DFT results

Task: estimate the DFT-r2SCAN result for Os3PuB2 (P6/mmm, hexagonal).
Answer: largest spin moment within a sphere 4.52 μB